VN (No. 225) (tensile loading in the [110] direction, uniaxial stress state) was studied in DFT (PBEsol) (remark: in r2SCAN the structure is unstable, or nearly so, even before it's strained), where its true tensile stress σ at ε = 1% equals 4.00 GPa, its true tensile stress σ at ε = 2.5% equals 9.36 GPa, its true tensile stress σ at ε = 5% equals 16.5 GPa, its true tensile stress σ at ε = 7.5% equals 20.4 GPa, its true tensile stress σ at ε = 10% equals 23.5 GPa and its true tensile stress σ at ε = 12.5% equals 28.7 GPa.